Simulation summary

formula; case; functional; remark; result
α-cristobalite SiO2(101) surface with a single-silanol density of 4.9 nm⁻²; "reaction O-InMe2* + NH3 → O-InMe(NH2)* + CH4 (co-reactant's ligand exchange; following O-H* + InMe3 → O-InMe2* + CH4; the grafted In is bonded to one O and one OH of the surface), surface supercell of 1.63 nm²"; transition-state theory on HSE06-D3(BJ)//r²SCAN+rVV10; r2SCAN+rVV10 missed its lab check on barriers; "log10 of the rate of crossing the barrier in s⁻¹ (from the gas at 1 Torr, per free site, 200 °C) -1.3; log10 of the rate of crossing the barrier in s⁻¹ (from the gas at 1 Torr, per free site, 300 °C) -0.7; log10 of the rate of crossing the barrier in s⁻¹ (from the gas at 1 Torr, per free site, 400 °C) -0.2; log10 of the rate constant of crossing the barrier in s⁻¹ (from the adsorbed state, 100 °C) -3.3; log10 of the rate constant of crossing the barrier in s⁻¹ (from the adsorbed state, 200 °C) -0.1; log10 of the rate constant of crossing the barrier in s⁻¹ (from the adsorbed state, 300 °C) 1.9"
Si(111) surface with each topmost Si atom bonded to one H atom; etch step (*Si)3Si• + SF4(g) → (*Si)3SiF + SF3(g) (the dangling bond taking F from SF4), in-plane cell area of 1.15 nm²; transition-state theory on HSE06-D3(BJ)//r²SCAN+rVV10 with a ωB97M-V cluster correction; "r2SCAN+rVV10 missed its lab check on barriers; semilocal DFT tends to lower or remove radicals' barriers"; "log10 of the rate of crossing the barrier in s⁻¹ (from the gas at 1 Torr, per free site, 25 °C) -2.0; log10 of the rate of crossing the barrier in s⁻¹ (from the gas at 1 Torr, per free site, 250 °C) -0.4; log10 of the rate of crossing the barrier in s⁻¹ (from the gas at 1 Torr, per free site, 600 °C) 0.7; log10 of the rate constant of crossing the barrier in s⁻¹ (from the adsorbed state, 25 °C) 5.4; log10 of the rate constant of crossing the barrier in s⁻¹ (from the adsorbed state, 250 °C) 8.7; log10 of the rate constant of crossing the barrier in s⁻¹ (from the adsorbed state, 600 °C) 10.5"
Si0.5Ge0.5(100)-(2×1), with one H on each dimer atom; "etch step (*Si)2GeF2 + HF(g) → (*Si)GeF3 + *SiH (HF breaking the Ge-Si back bond; once the site has reacted with 1 HF), at a site where one Ge atom starts bonded to F at 1.74, F at 1.76, Si at 2.39, Si at 2.39 Å, 1.22 nm² cell"; transition-state theory on ωB97M-V//r²SCAN+rVV10; "r2SCAN+rVV10 missed its lab check on barriers; one random arrangement of the alloy"; "log10 of the rate of crossing the barrier in s⁻¹ (from the gas at 1 Torr, per free site, 25 °C) -25.6; log10 of the rate of crossing the barrier in s⁻¹ (from the gas at 1 Torr, per free site, 250 °C) -13.3; log10 of the rate of crossing the barrier in s⁻¹ (from the gas at 1 Torr, per free site, 600 °C) -6.7; log10 of the rate constant of crossing the barrier in s⁻¹ (from the adsorbed state, 25 °C) -22.4; log10 of the rate constant of crossing the barrier in s⁻¹ (from the adsorbed state, 250 °C) -7.4; log10 of the rate constant of crossing the barrier in s⁻¹ (from the adsorbed state, 600 °C) 0.6"